Computed values

* FePt2Ni2 in R3m, (11-20) surface, 6.6 Å film: r2SCAN+rVV10 magnetic moment per atom 1.15 μB per atom
* BaMo2F8 in Immm: HSE06 (remark: not the ground state) volume 15.1 Å³/atom
* HfCo₆Zn₅ in Cmmm: PBEsol near-Fermi-level density of states (DOS, window half-width ≈ 0.4 eV) 1.197 states/eV per atom, arithmetic mean of the Voigt and Reuss shear moduli 79.23 GPa, E_VRH 208.2 GPa, Poisson's ratio from the Hill-averaged bulk and shear moduli 0.314, longitudinal sound speed in the polycrystalline material 5.393 km/s, transverse sound velocity vt of the polycrystalline aggregate 2.810 km/s
* AuSn4Sb in C2/c, (110) surface, 11.4 Å film: HSE06 near-Fermi-level density of states (DOS, window half-width ≈ 0.2 eV) 0.368 states/eV per atom
* SrSnS₂(110) in Pmn2₁, 11.7 Å thick film: r2SCAN electron affinity 2.44 eV
* Cs₂ZnSnTeSe₃ in Cm: r2SCAN electron effective mass 0.58 m0
* Y₄BiTe₃ in I4/mmm, neutral Bi_Te (site 1 of 2), 40 atoms/cell: HSE06 (remark: doubtful: the average over energy may be far from the value at the Fermi level itself, and can even change the other way) near-Fermi-level density of states (DOS, window half-width ≈ 0.4 eV) 0.431 states/eV per atom
* Sb6Se4S2Te3 in P-1: r2SCAN+D3(BJ) volume 28.3 Å³/atom
* CdZn₂S₂Se in R3m, neutral v_Se, 24 atoms/cell: r2SCAN mean outward NN displacement Δr around the defect -0.275 Å, greatest distance moved by any host atom 0.545 Å
* Hf₃PtAl₃Ge₂ in P6̄2m: HSE06 near-Fermi-level density of states (DOS, window half-width ≈ 0.2 eV) 0.479 states/eV per atom
* ZrGeO4 in C2/c: r2SCAN theoretical largest gap near EF 4.539 eV, theoretical gap between the highest occupied and lowest unoccupied levels 4.539 eV
* Li₂CaPbCl₆ in R3, neutral Pb_Li (site 2 of 2), 30-atom cell, chemical potentials of the pure elements: HSE06 energy of formation 3.60 eV
* ScTl2BiS4 in P2/m, Pb substituting for Bi, 1 in 4: PET-OMAD-S (machine-learned potential) ΔE_sub 0.20 eV
* ordered Cd₀.₄Hg₀.₄Zn₀.₂Se₀.₆S₀.₄ in Cm: MACE-MPA-0 (machine-learned potential) ΔEf -0.47 eV per atom
* NiCu₂Sn₄(010) in C2/m, 10.3 Å thick film: PBEsol work function φ 4.45 eV
* Ti2VAu in P4/mmm: HISS near-Fermi-level density of states (DOS, window half-width ≈ 0.4 eV) 0.745 states/eV per atom